Simulation summary

We ran DFT-HSE06 on a Ru_Hf center (8-fold site) in Hf5Si3 (No. 193) (1 out of 20) and found that its density of states within about 0.4 eV of the Fermi level is 0.417 states/eV per atom.

When a Ga_Al^{0} center (site 1 of 3) in Al4Ga3ZnSr2 (No. 115) (40 atoms per supercell) is calculated with DFT-PBEsol, the density of states within about 0.4 eV of the Fermi level is 0.254 states/eV per atom.

We ran mBEEF on YCaS2 (No. 194) and found that its density of states within about 0.4 eV of the Fermi level is 0.341 states/eV per atom.

We ran DFT-HSE06 on a Zn_i^{0} center in HfZnLaAs3 (No. 11) (24 atoms per supercell) and found that its density of states within about 0.4 eV of the Fermi level is 0.182 states/eV per atom.

When Sn3Ge7Si2 (No. 5) is calculated with HISS, the density of states within about 0.4 eV of the Fermi level is 0.009 states/eV per atom.

We ran DFT-r2SCAN on PbFe2Sr2BaO9 (No. 164) and found that its density of states within about 0.4 eV of the Fermi level is 0.105 states/eV per atom, its spin polarisation near the Fermi level is 76.41 % and its largest spin moment on one atom is 3.444 μB.

When a Fe_Mn center (next to 6 Mn, 6 V and 2 W) in Mn4WV3 (No. 47) (1 out of 16) is calculated with DFT-r2SCAN (remark: doubtful), the density of states within about 0.4 eV of the Fermi level is 0.614 states/eV per atom, the spin polarisation near the Fermi level is 29.53 %, the net spin moment of the cell is 8.472 μB and the largest spin moment on one atom is 2.847 μB.

When a Bi_Sb center in Pt7MgSb2P2 (No. 12) (1 out of 8) is calculated with DFT-r2SCAN (remark: doubtful), the density of states within about 0.4 eV of the Fermi level is 0.371 states/eV per atom.

When A15 V3Pd (Pm-3n) is calculated with vdW-DF3-opt2, the density of states within about 0.4 eV of the Fermi level is 1.357 states/eV per atom.

We ran WC on Hf4C3Ge (No. 194) and found that its density of states within about 0.4 eV of the Fermi level is 0.210 states/eV per atom.

When an Ag_In center in InPd2Ce (No. 194) (1 out of 8) is calculated with SOGGA, the density of states within about 0.4 eV of the Fermi level is 2.547 states/eV per atom, the spin polarisation near the Fermi level is 38.24 %, the net spin moment of the cell is 3.992 μB and the largest spin moment on one atom is 0.449 μB.

When an In_Au^{0} center in Sn6InCu3Au2 (No. 148) (24 atoms per supercell) is calculated with DFT-r2SCAN, the density of states within about 0.4 eV of the Fermi level is 0.370 states/eV per atom.

We ran optPBE-vdW on a neutral Fe vacancy in FePd2Ni5 (I4/mmm) (32-atom cell) and found that its density of states within about 0.4 eV of the Fermi level is 1.233 states/eV per atom, its spin polarisation near the Fermi level is -46.93 %, its net spin moment of the cell is 22.5 μB and its largest spin moment on one atom is 2.828 μB.

When CuTaGe (No. 62) is calculated with DFT (LDA), the density of states within about 0.4 eV of the Fermi level is 0.248 states/eV per atom.

When Sc4GeAs2Se (P2/m) is calculated with TM, the density of states within about 0.4 eV of the Fermi level is 0.226 states/eV per atom.

We ran DFT-r2SCAN on a Ge_Nb^{0} center in Mn3Nb2Ge (No. 166) (24 atoms per supercell) and found that its density of states within about 0.4 eV of the Fermi level is 0.705 states/eV per atom, its spin polarisation near the Fermi level is -3.08 % and its largest spin moment on one atom is 2.435 μB.

We ran DFT-r2SCAN on SnVS4 (No. 74) and found that its density of states within about 0.4 eV of the Fermi level is 0.441 states/eV per atom, its spin polarisation near the Fermi level is 77.57 % and its largest spin moment on one atom is 1.230 μB.

We ran optB88-vdW on a neutral Zr vacancy (site 2 of 2) in HfZr2TaSe8 (P2/m) (24-atom cell) (remark: doubtful: the cell, or its vacuum, may be too small for this result) and found that its density of states within about 0.4 eV of the Fermi level is 0.386 states/eV per atom.

We ran DFT-PBEsol on ZrFe4SiGe (Cmmm) and found that its density of states within about 0.4 eV of the Fermi level is 0.927 states/eV per atom, its spin polarisation near the Fermi level is -0.73 %, its shear modulus (Hill average) is 98.52 GPa, its Young's modulus (Hill average) is 255.4 GPa, its highest zone-centre vibration of the computed cell is 442.0 cm⁻¹ and its largest spin moment on one atom is 1.006 μB.

We ran N12 on a V_Np^{0} center in NpS (No. 221) (32 atoms per supercell) and found that its density of states within about 0.4 eV of the Fermi level is 2.311 states/eV per atom, its spin polarisation near the Fermi level is 85.42 %, its net spin moment of the cell is 67.72 μB and its largest spin moment on one atom is 4.239 μB.

We ran HISS on a Sn_Sb center (site 3 of 3) in GaBPSb (No. 8) (1 out of 6) and found that its density of states within about 0.4 eV of the Fermi level is 0.066 states/eV per atom.

We ran HSE12s on GaMnPdBa (No. 8) and found that its density of states within about 0.4 eV of the Fermi level is 0.424 states/eV per atom, its spin polarisation near the Fermi level is 11.42 % and its largest spin moment on one atom is 4.518 μB.

We ran HISS on a Cl_N center in HfN (No. 194) (1 out of 16) and found that its density of states within about 0.4 eV of the Fermi level is 0.144 states/eV per atom.

We ran DFT-PBEsol on NbTa3As4Se4 (No. 5) and found that its density of states within about 0.4 eV of the Fermi level is 0.575 states/eV per atom and its highest zone-centre vibration of the computed cell is 290.9 cm⁻¹.

When a neutral Bi-on-Ag antisite in AgCuIn2Bi2 (F222) (36-atom cell) is calculated with DFT-PBEsol, the density of states within about 0.4 eV of the Fermi level is 0.378 states/eV per atom.

We ran r²SCAN+rVV10 on Y5LaSb6 (No. 12) and found that its density of states within about 0.4 eV of the Fermi level is 0.124 states/eV per atom.

We ran DFT-PBEsol on a Mn_Fe center in Ir7Fe (No. 139) (1 out of 4) and found that its density of states within about 0.4 eV of the Fermi level is 0.948 states/eV per atom, its spin polarisation near the Fermi level is -2.30 % and its largest spin moment on one atom is 2.772 μB.

When a neutral Pt vacancy (next to 2 Au and 10 Pt) in Pt3Au (Pmmm) (32-atom cell) is calculated with r²SCAN+SOC, the density of states within about 0.4 eV of the Fermi level is 1.051 states/eV per atom.

We ran DFT-HSE06 on an As_Sn center in SnCuZr (No. 187) (1 out of 12) and found that its density of states within about 0.4 eV of the Fermi level is 0.324 states/eV per atom.

We ran DFT-PBEsol on BaCo2P4 (I4/mmm) and found that its density of states within about 0.4 eV of the Fermi level is 0.591 states/eV per atom.

When Ba2Rh5Ge4 (Fmmm) is calculated with r²SCAN+SOC, the density of states within about 0.4 eV of the Fermi level is 0.408 states/eV per atom.

When a Ga_In center (11-fold site) in In3Ag3Ni4 (No. 164) (1 out of 9) is calculated with DFT-r2SCAN, the density of states within about 0.4 eV of the Fermi level is 0.546 states/eV per atom.